Computed values

- Ta2AlC (space group P6_3/mmc, no. 194), B bound to the C vacancy, B adjacent to 6 Ta: PBEsol on rescaled r2SCAN geometries (remark: not checked against measurements; the lowest interstitial has a host atom off its site, which may take a high barrier to reach; in the undisturbed crystal it would dissolve less, bind to vacancies more strongly and perhaps move faster) binding energy of interstitial boron to the vacancy excluding ZPE (positive for attraction) 3.22 eV, B–vacancy binding energy (relative to interstitial B, positive for attraction, with r2SCAN ZPE correction) 3.22 eV
- clean (110) face of GaSb, reaction AsH2C(CH3)3(g) → AsHC(CH3)3* + H* (dissociative adsorption; AsHC(CH3)3 goes to the Ga atom and H to the Sb atom) at two bonded surface atoms (bare Ga and bare Sb), 1.58 nm² surface cell: transition-state theory on rev-vdW-DF2//r2SCAN+rVV10 (remark: r2SCAN+rVV10 missed its lab check on barriers) base-10 logarithm of the rate constant (s⁻¹) at 400 °C, with the adsorbed state as the initial state 4.5, base-10 logarithm of the rate constant (s⁻¹) at 550 °C, with the adsorbed state as the initial state 6.0, base-10 logarithm of the rate constant (s⁻¹) at 700 °C, with the adsorbed state as the initial state 7.1
- conversion of aqueous [Hg(C6H5N3)(H2O)5]²⁺ to [Hg(C6H5N3)(OH)(H2O)2]⁺ and H⁺ accompanied by loss of 2 H2O molecules, ligand, in any protonation state: benzotriazole: r2SCAN-D4/SMD//B3LYP-D4 with no outer waters and a literature proton hydration energy (remark: the same calculation in ωB97M-V/SMD missed its lab check; the method's mean absolute error on like measurements is 4.0 log units) pK_a at 25 °C -3.5
- NbP (space group I4_1md, no. 109), freestanding 1.09-nm-thick (112)-oriented thin film, 10 atomic layers thick, different top and bottom surfaces, ordered adsorption of H (3.4 atoms/nm²) on the Nb-terminated top only, conduction along [1-10] at 300 K: PBEsol + non-self-consistent spin-orbit coupling on rescaled r2SCAN geometries (remark: not checked against measurements; functionals differ widely on its moments) Sharvin conductance per unit width with E_F shifted by -0.2 eV 1.90 G₀/nm, Sharvin conductance per unit width with E_F shifted by -0.1 eV 2.44 G₀/nm, Sharvin conductance per unit width with E_F shifted by +0.1 eV 3.56 G₀/nm, Sharvin conductance per unit width with E_F shifted by +0.2 eV 3.81 G₀/nm